* Cs3Rb3H3Br2Cl (Cm): PET-MAD-S 1.6 (machine-learned potential) shear modulus (Hill average) 6.92 GPa, Young's modulus (Hill average) 17.13 GPa, highest zone-centre vibration of the computed cell 547.9 cm⁻¹, energy of mixing from CsRbHCl and CsRbHBr in the R3m structure 1.468 meV/atom, Poisson's ratio (Hill average) 0.238, longitudinal speed of sound in a polycrystal 2.490 km/s
* Mg5Au (P4/mmm): MACE-MPA-0 (machine-learned potential) shear modulus (Hill average) 15.94 GPa, Young's modulus (Hill average) 42.39 GPa, elastic constant C11 58.87 GPa, elastic constant C12 31.93 GPa, elastic constant C13 38.31 GPa, elastic constant C33 42.55 GPa
* LaYAgCu (P4mm): PET-MAD-S 1.6 (machine-learned potential) shear modulus (Hill average) 20.50 GPa, Young's modulus (Hill average) 55.02 GPa, elastic constant C11 78.45 GPa, elastic constant C12 43.55 GPa, elastic constant C13 48.49 GPa, elastic constant C33 85.58 GPa
* Hf7Ir (I4/mmm): PET-OMat-S (machine-learned potential) shear modulus (Hill average) 26.56 GPa, Young's modulus (Hill average) 74.15 GPa, elastic constant C11 167.1 GPa, elastic constant C12 88.51 GPa, elastic constant C13 102.5 GPa, elastic constant C33 146.3 GPa
* Gd2Si2O7 (C2/m): r²SCAN shear modulus (Hill average) 54.92 GPa, Young's modulus (Hill average) 145.9 GPa, largest spin moment on one atom 6.921 μB, Poisson's ratio (Hill average) 0.328, longitudinal speed of sound in a polycrystal 6.296 km/s, transverse speed of sound in a polycrystal 3.184 km/s
* ordered Cs0.5Rb0.5InBr3 (Cm): PBEsol shear modulus (Hill average) 2.88 GPa, Young's modulus (Hill average) 7.43 GPa, highest zone-centre vibration of the computed cell 226.8 cm⁻¹, energy of mixing from CsInBr3 and RbInBr3 in the Imm2 structure 0.616 meV/atom, Poisson's ratio (Hill average) 0.291, longitudinal speed of sound in a polycrystal 1.629 km/s
* SnRbS2F (P21/m): PBEsol shear modulus (Hill average) 14.79 GPa, Young's modulus (Hill average) 37.46 GPa, Poisson's ratio (Hill average) 0.267, longitudinal speed of sound in a polycrystal 3.388 km/s, transverse speed of sound in a polycrystal 1.911 km/s
* ordered Sc0.5In0.5N (C2/m): PBEsol shear modulus (Hill average) 115.0 GPa, Young's modulus (Hill average) 288.2 GPa, Poisson's ratio (Hill average) 0.253, longitudinal speed of sound in a polycrystal 7.282 km/s, transverse speed of sound in a polycrystal 4.188 km/s
* Ga2Mg6N (Fm-3m): PET-OMat-S (machine-learned potential) shear modulus (Hill average) 31.00 GPa, Young's modulus (Hill average) 77.45 GPa, elastic constant C11 82.88 GPa, elastic constant C12 35.81 GPa, elastic constant C44 37.28 GPa, Poisson's ratio (Hill average) 0.249
* Ru2HfSi2 (I4/mmm): SevenNet-0 (machine-learned potential) shear modulus (Hill average) 14.85 GPa, Young's modulus (Hill average) 43.27 GPa, elastic constant C11 206.2 GPa, elastic constant C12 125.0 GPa, elastic constant C13 141.8 GPa, elastic constant C33 294.4 GPa
* Ba3SeO6 (R-3): MACE-MPA-0+D3(BJ) (machine-learned potential) shear modulus (Hill average) 22.46 GPa, Young's modulus (Hill average) 62.44 GPa, elastic constant C11 129.6 GPa, elastic constant C12 75.36 GPa, elastic constant C13 77.50 GPa, elastic constant C33 131.8 GPa
* GeInSbSe (P3m1): rev-vdW-DF2 shear modulus (Hill average) 17.36 GPa, Young's modulus (Hill average) 43.53 GPa, elastic constant C11 75.11 GPa, elastic constant C12 19.47 GPa, elastic constant C13 19.57 GPa, elastic constant C33 28.14 GPa